Simulation summary

Ca₂Mn₂C₂N in No. 12; DFT (r2SCAN); EFG V_zz (Ca): -2.97 ×10²¹ V/m²; Ca-site field-gradient asymmetry parameter: 0.44; Ca NQCC (absolute value): 2.93 MHz; position of the highest-frequency peak in the calcium NQR spectrum: 0.615 MHz; EFG V_zz (Mn): 3.36 ×10²¹ V/m²; Mn-site field-gradient asymmetry parameter: 0.18
Sc₆MgIn in No. 123; DFT (r2SCAN); shear modulus: 36.7 GPa; Young's modulus (Y): 91.1 GPa; Poisson coefficient: 0.24; theoretical density: 3.57 g cm⁻³; bulk modulus under hydrostatic loading: 58.2 GPa; A_U: 0.50
Ba2AgAs in Fm-3m; r²SCAN+rVV10 shifted to the HSE06 gap; direct contribution to the absorption coefficient at 589 nm: 29 per μm; limiting efficiency of a 0.5-micrometre-thick solar cell based on the direct absorption spectrum: 11.0 %
Ti2Rh2Sn in P4/mbm; DFT (r2SCAN); wavelength of the reflectance dip: 410 nm; reflectivity at the dip wavelength: 52 %